Calculated properties

Task: estimate the HSE06 result for GeSi2Sn (#115) ((110) plane strained biaxially by -0.5%).
Answer: theoretical bandgap energy 0.79 eV

Task: estimate the PBE0@PBE result for S4SiSn (#82) (same cell size and shape as SnGeS4).
Answer: theoretical bandgap energy 3.97 eV

Experimentally, AlAs (F-43m) has a band gap of 2.16 eV (cubic, indirect).
Task: estimate the LDA result for zinc blende aluminum arsenide (#216).
Answer: theoretical bandgap energy 1.57 eV

In the lab, unstrained SiO2 (quartz, P3121) shows a band gap of 9.0 eV (approximate).
Q: What does HSE06@PBE give for silica (#70) ((001) plane strained biaxially by +0.5%)?
A: The theoretical bandgap energy is 7.51 eV.

Task: estimate the PBEsol result for a sheet of In2PBr (-1.2% biaxial strain in its plane) (remark: doubtful: the k-points may have missed a band edge, or a crossing of bands).
Answer: theoretical bandgap energy 0.19 eV

Q: What does PBE give for Mo7N8W (#8) ((010) plane strained biaxially by -1.5%)?
A: The theoretical bandgap energy is 0.00 eV.

In the lab, unstrained TiO2 (phase not stated) shows a band gap of 3.2 eV (bulk).
Task: estimate the PBEsol result for TiO2 (P3221) (on the lattice of GeO2).
Answer: theoretical bandgap energy 3.49 eV

Q: What does PBEsol give for Ge2HfO8Sn (#82)?
A: The theoretical bandgap energy is 2.41 eV.

Q: What does PBE+D3(BJ) give for magnesium iodide (#166) ((0001) plane strained biaxially by -2.4%)?
A: The theoretical bandgap energy is 3.15 eV.

Q: What does LDA give for tungsten mononitride (#186) ((0001) plane strained biaxially by +2%)?
A: The theoretical bandgap energy is 0.00 eV.

Task: estimate the LDA result for SnCdSe2 (P4mm).
Answer: theoretical bandgap energy 0.00 eV

Task: estimate the LDA+SOC result for Ge3C (P3m1).
Answer: theoretical bandgap energy 0.00 eV

Task: estimate the PBE+D3(BJ) result for Ca3CdO4 (#65) (under uniaxial strain of -1.5% in the [100] direction).
Answer: theoretical bandgap energy 2.79 eV

Experimentally, unstrained La2O3 (P-3m1) has a band gap of 6.0 eV (approximate).
Task: estimate the WC result for lanthanum oxide (#191) ((0001) plane strained biaxially by -2%).
Answer: theoretical bandgap energy 1.33 eV

Q: What does PBEsol give for PbS2Zn (#166) (P = 2 GPa)?
A: The theoretical bandgap energy is 0.00 eV.

Q: What does LDA give for Bi2Pb2Se5 (#164) ((0001) in-plane biaxial strain of +2%, no out-of-plane cell relaxation)?
A: The theoretical bandgap energy is 0.35 eV.

Q: What does PBEsol give for CdMgO4Zn2 (#38) ([001]–[010] shear strain: +0.75%)?
A: The theoretical bandgap energy is 0.66 eV.

Q: What does HSE03 give for Sc2InGaO6 (R3) (-1.5% uniaxial strain along [1-100])?
A: The theoretical bandgap energy is 4.72 eV.

Task: estimate the GFN1-xTB (tight binding) result for Mo2S8SnTi (#12) ((001) plane strained biaxially by -0.8%).
Answer: theoretical bandgap energy 0.00 eV

Q: What does GW (G0W0@PBEsol) give for B4NP3 (#215)?
A: The theoretical bandgap energy is 1.31 eV.

Q: What does PBEsol give for Ge4Li9 (#194) ([1-100]–[11-20] shear strain: +2.25%)?
A: The theoretical bandgap energy is 0.00 eV.

Q: What does rVV10 give for a freestanding sheet of Al2As3Bi2Br3?
A: The theoretical bandgap energy is 0.89 eV.

Task: estimate the PBE result for TiTaCSi (P4/mmm).
Answer: theoretical bandgap energy 0.00 eV

Q: What does PBEsol give for LiAgO (P4/mmm)?
A: The theoretical bandgap energy is 0.00 eV.

Q: What does SCAN give for FeMnPt6 (#123) ((100) in-plane biaxial strain of +1.6%, no out-of-plane cell relaxation)?
A: The theoretical bandgap energy is 0.00 eV.

Q: What does PBE0@PBE give for As2Ca2OSr2 (#35)?
A: The theoretical bandgap energy is 2.70 eV.

Task: estimate the PBE result for CdFeMg6O8 (#123) ((001) plane strained biaxially by +0.5%).
Answer: theoretical bandgap energy 0.00 eV

Q: What does LDA (VWN) give for Si2TaTi (#187) (uniaxial [001] strain of +2.4%, laterally clamped)?
A: The theoretical bandgap energy is 0.00 eV.

Task: estimate the B3LYP result for AlLa2O6Sc (#187).
Answer: theoretical bandgap energy 5.18 eV

As measured, CdS4Sc2 (spinel, Fd-3m) has a band gap of 2.3 eV.
Q: What does HSE03 give for CdS4Sc2 (#82)?
A: The theoretical bandgap energy is 3.24 eV.

Task: estimate the HSE06 result for O8SiTiZr2 (#119).
Answer: theoretical bandgap energy 5.38 eV

Task: estimate the LDA result for Al5AsP4 (#160).
Answer: theoretical bandgap energy 1.16 eV